DFT results

Ge, substitutional S atom (S_{Ge}), site fraction 1/54 | PBEsol (remark: doubtful) | substitution energy: 0.96 eV
Ag3 F2 S1 (space group C2/m), S-site Se (Se_{S}), site fraction 1/5 | r²SCAN-L (remark: doubtful: it includes the strain energy of another functional's geometry) | substitution energy: 0.23 eV
Pb1 Se1 Te1 Zn1, Pb-site In (In_{Pb}) in a sheet, site fraction 1/9 | r²SCAN+rVV10 (remark: doubtful: it includes the strain energy of another functional's geometry) | substitution energy: 0.14 eV
ordered In0.25Ga0.75As0.25Sb0.75 (space group Pm), Sb-site Te (Te_{Sb}) (site 2 of 3), site fraction 1/12 | SevenNet-0 (machine-learned potential) | substitution energy: -0.44 eV
ordered Mg0.75Zn0.25Cu2 (space group Cm), Cu-site Pt (Pt_{Cu}) (site 3 of 4), site fraction 1/24 | r²SCAN+SOC (remark: doubtful: it includes the strain energy of another functional's geometry) | substitution energy: -1.16 eV
Te3 Ti1 Zr1 (space group P-1), Te-site Br (Br_{Te}) (4-fold site), site fraction 1/18 | HSE06 | substitution energy: 0.35 eV
ordered ZnS0.5Se0.25Te0.25 (space group Pm), S-site As (As_{S}) (site 1 of 2), (001) biaxial strain ε = -2.4% (a {10-10} plane of the underlying hexagonal structure), substituted fraction 1/8 | r2SCAN (remark: doubtful: it includes the strain energy of another functional's geometry) | substitution energy: 2.15 eV
N1 Ti1, Ti-site Gd (Gd_{Ti}), site fraction 1/16 | PBEsol | substitution energy: 2.02 eV